Computed values

[RPBE-D3//r²SCAN+rVV10] O2 adsorbed on α-cristobalite SiO2(101) with 2.4 × 10¹⁴ OSiMe3 and 2.4 × 10¹⁴ OH per cm², coverage 0.61 per nm², reacted: CH3O2 (with CH3 from the surface, on Si) (remark: not checked against measurements; one of several forms of this termination; other products may be lower): energy change on reactive adsorption of the gas-phase molecule (negative if exothermic) = -1.67 eV
[rev-vdW-DF2//r²SCAN+rVV10] SiMe3Cl adsorbed on fluorinated bixbyite Y2O3(111), with 3.1 bridging F per nm², coverage 0.52 per nm², reacted: split into SiC3H9 (on O) and Cl (on Y), 1 Si-Cl bond opened (remark: not checked against measurements; other products may be lower): energy change on reactive adsorption of the gas-phase molecule (negative if exothermic) = -1.74 eV